Ti₂Nb₄HgSn (Pmmm); r2SCAN; density 8.96 g/cm³; cohesive energy 4.96 eV/atom; states at Fermi level 1.13 per eV per atom
Y₃Fe₂Si₃ (Cmcm); r2SCAN; density 5.09 g/cm³; energy above competing phases 39 meV/atom; cohesive energy 5.10 eV/atom; states at Fermi level 0.38 per eV per atom
Co3V3O8 (R-3m); r2SCAN; density 5.24 g/cm³; energy above competing phases 5 meV/atom; cohesive energy 5.68 eV/atom; states at Fermi level 0.26 per eV per atom
HfNb₂V₆ (P3̄m1), spin-unpolarized; PBE; density 7.94 g/cm³; cohesive energy 5.87 eV/atom; states at Fermi level 2.15 per eV per atom
Cu3InSnSe5 (Cm); r²SCAN+rVV10; density 5.78 g/cm³; energy above competing phases 32 meV/atom; cohesive energy 3.59 eV/atom; states at Fermi level 0.10 per eV per atom
Li₂NiO₃ (C2/m); r2SCAN; density 4.24 g/cm³; energy above competing phases -81 meV/atom; cohesive energy 4.39 eV/atom
L12 Ni₃Ga; r²SCAN+rVV10; density 9.30 g/cm³; energy above competing phases -29 meV/atom; cohesive energy 4.73 eV/atom; states at Fermi level 0.51 per eV per atom
FeRhO₃ (R3c); r2SCAN; density 6.66 g/cm³; energy above competing phases 6 meV/atom; cohesive energy 5.01 eV/atom
YPt₂ (Cmcm), spin-unpolarized; r2SCAN; density 13.79 g/cm³; cohesive energy 6.38 eV/atom; states at Fermi level 0.39 per eV per atom
Tl2BO4F (P-3m1); r²SCAN+rVV10; density 6.18 g/cm³; cohesive energy 4.18 eV/atom
Chinese purple (Cmcm); r2SCAN; density 3.94 g/cm³; energy above competing phases 24 meV/atom; cohesive energy 5.90 eV/atom
ZnTh2HfP2N8 (C2); PBEsol; density 8.36 g/cm³
Ni₄Ga₅ (R3̄m); PBE; density 8.01 g/cm³; energy above competing phases 42 meV/atom; cohesive energy 3.93 eV/atom; states at Fermi level 0.46 per eV per atom
SbS₂ClF₆ (P1); rev-vdW-DF2; density 2.95 g/cm³
MgCd₃B₄O₁₀ (P1); r2SCAN; density 4.86 g/cm³; cohesive energy 5.46 eV/atom
strontium nitride chloride (R3̄m); r²SCAN+rVV10; density 4.11 g/cm³; energy above competing phases -100 meV/atom; cohesive energy 4.25 eV/atom